| Crystal | Space group | Case | Method | Work function [eV] |
|---|---|---|---|---|
| CoAg2Cu | R3m | (11-20) surface, 6.8 Å film | r2SCAN | 4.14 |
| Hf4CN(010) surface | #65 | t_film = 11.3 Å | PBEsol | 3.50 |